Simulation summary

When the reaction Sc(acac)3* → Sc(CH3C(O)CHC(CH2)O)(acac)2* + H* on Al/Sc-terminated Al3Sc(111) precovered with 2.5 CH3CH(CH2)CH3 per nm² (2.03 nm² cell, acac: acetylacetonate) is calculated with RPBE//rev-vdW-DF2, the transition-state energy relative to the gas-phase reactant is 3.88 eV.